Calculated properties

tetragonal Ti₂Ag₅ intermetallic (I4/mmm), +1.5% uniaxial deformation along [100] by BEEF-vdW -> density of electronic states g(E) within roughly 0.2 eV on either side of the Fermi level 0.459 states/eV per atom
cubic TiReCo₄ intermetallic (F4̄3m), lattice fixed to that of TiMnCo₄ by PBEsol -> density of electronic states g(E) within roughly 0.2 eV on either side of the Fermi level 1.774 states/eV per atom, DOS spin polarization near EF -12.03 %, maximum local spin moment 0.538 μ_B
rhombohedral MgMn₂PbO₆ (magnesium manganese lead oxide) (R3) by r2SCAN -> density of electronic states g(E) within roughly 0.2 eV on either side of the Fermi level 0.202 states/eV per atom, DOS spin polarization near EF 95.20 %, maximum local spin moment 3.196 μ_B
Y2Co5P2 (P4/mmm) by PBEsol (remark: doubtful) -> density of electronic states g(E) within roughly 0.2 eV on either side of the Fermi level 0.646 states/eV per atom
tetragonal Mo₃Fe₂ intermetallic (P4/mmm) by LDA -> density of electronic states g(E) within roughly 0.2 eV on either side of the Fermi level 1.123 states/eV per atom, DOS spin polarization near EF 29.47 %, maximum local spin moment 1.629 μ_B
V3Co7 (C2/m) by PBEsol -> density of electronic states g(E) within roughly 0.2 eV on either side of the Fermi level 0.970 states/eV per atom
monoclinic HfV₆Mn₂ intermetallic (C2/m) by r2SCAN -> density of electronic states g(E) within roughly 0.2 eV on either side of the Fermi level 0.984 states/eV per atom, G_VRH 55.78 GPa, VRH Young's modulus 152.9 GPa, νH 0.370, polycrystalline P-wave velocity 5.755 km s⁻¹, transverse elastic wave velocity in the polycrystal 2.612 km s⁻¹
tetragonal SmGd₂AlN (samarium gadolinium aluminum nitride) (P4/mmm) by PBEsol -> density of electronic states g(E) within roughly 0.2 eV on either side of the Fermi level 1.958 states/eV per atom, DOS spin polarization near EF 73.50 %, maximum local spin moment 6.888 μ_B
rhombohedral HgSn₄Se₅ (mercury tin selenide) (R3̄m) by rMS-RPBEl -> density of electronic states g(E) within roughly 0.2 eV on either side of the Fermi level 0.112 states/eV per atom
orthorhombic ZrTiSiGe (Pmmm) by WC -> density of electronic states g(E) within roughly 0.2 eV on either side of the Fermi level 0.545 states/eV per atom, mean magnitude of the group velocity on the Fermi surface 3.618 10⁵ m/s
monoclinic CuPdCo₂O₄ (copper palladium cobalt oxide) (P2/m) by LDA -> density of electronic states g(E) within roughly 0.2 eV on either side of the Fermi level 0.282 states/eV per atom
FeZr2Ga2 (P4/mbm) by MS-PBEl -> density of electronic states g(E) within roughly 0.2 eV on either side of the Fermi level 0.609 states/eV per atom, DOS spin polarization near EF -8.65 %, maximum local spin moment 2.316 μ_B
tetragonal Nb₂Co₃ intermetallic (I4/mmm), lattice fixed to that of Nb₂Ru₃ by PBEsol -> density of electronic states g(E) within roughly 0.2 eV on either side of the Fermi level 0.909 states/eV per atom, DOS spin polarization near EF 17.79 %, maximum local spin moment 1.447 μ_B
NiCu (Pm-3m), on the lattice of IrCu by optB88-vdW -> density of electronic states g(E) within roughly 0.2 eV on either side of the Fermi level 1.829 states/eV per atom, mean magnitude of the group velocity on the Fermi surface 1.662 10⁵ m/s, DOS spin polarization near EF -55.24 %, maximum local spin moment 0.214 μ_B
tetragonal Co₄Ga intermetallic (I4/m), -3.6% equibiaxial strain in (001), other strain components zero by HSE06 -> density of electronic states g(E) within roughly 0.2 eV on either side of the Fermi level 0.269 states/eV per atom, DOS spin polarization near EF -19.97 %, maximum local spin moment 1.731 μ_B
Mo3SiC (Cmcm), on the lattice of Ta3SiC by r2SCAN -> density of electronic states g(E) within roughly 0.2 eV on either side of the Fermi level 0.713 states/eV per atom